Calculated properties

vacancy on the Ga site near the interface of HfO2 and GaN (0001), 0.9-Å depth in GaN relative to interface 1, (0001) (Ga-polar) GaN face adjoining HfO2, bonded to 3 N plus 1 O atoms; TASK (remark: one site in one model; the defect moves or rebonds away from this site; includes a wider rearrangement of the stack; not converged with the cell's size; the same calculation in HSE06 missed its lab check); defect transition level (+4/+3) above E_V of GaN: 0.18 eV; defect transition level (+3/+2) above E_V of GaN: 1.66 eV; defect transition level (+2/+1) above E_V of GaN: 1.27 eV; defect transition level (+1/-2) above E_V of GaN: 1.27 eV
an O vacancy with added Cl near the interface of SiO2 on the polar faces of GaN, 0.7 Å into the amorphous SiO2 from interface 1, the Ga face, (0001), of GaN against SiO2; HISS (remark: one site in one model; a metastable level in HSE06; includes a wider rearrangement of the stack; the same calculation in HSE06 missed its lab check); defect transition level (0/-1) above E_V of GaN: 2.99 eV
vacancy on the Ga site near the interface of Al2SiO5 and GaN (0001), interface 1: Ga-polar GaN(0001) against Al2SiO5, site 6.1 Å into GaN with 4 N neighbours; HISS (remark: one site in one model; the defect moves or rebonds away from this site; the same calculation in HSE06 missed its lab check); defect transition level (+2/0) above E_V of GaN: 1.55 eV
a Ga dangling bond (backed by three N) with added F near the interface of Si3N4 on the polar faces of GaN, 0.6 Å into the GaN from interface 1, the Ga face, (0001), of GaN against Si3N4; HSE06 hybrid DFT (remark: one site in one model; a metastable level; the glass itself may hold the carrier; a lower structure may be missing; the passivant also bonds to other atoms; the carrier is trapped on other atoms nearby; this method missed its lab check); defect transition level (+1/0) above E_V of GaN: 0.63 eV